Calculated properties

We ran WC on NiAgPt2 (R-3m) and found that its mean carrier speed at the Fermi energy is 3.345 10⁵ m/s, its degree of spin polarisation around EF is -60.02 % and its largest local spin magnetic moment μ_spin is 0.797 μB. We ran MACE-MPA-0 (machine-learned potential) on monoclinic ScGaSi₂O₇ (C2, #5) and found that its lowest optical phonon frequency at Γ (imaginary shown as negative) is 142.0 cm-1.